According to PBEsol, AgLaMgNa (No. 216) (same cell size and shape as CaMgLaAg) has a DOS within ~0.2 eV of EF of 0.981 states/eV per atom, an average Fermi velocity of 3.151 10⁵ m/s, a directionally averaged bare plasma frequency of 3.729 eV and a ρ × λ (directional average) of 13.45 10⁻¹⁶ Ω m². At the vdW-DF-cx level, InNbHf2 (No. 123) shows a formation enthalpy of -0.16 eV per atom.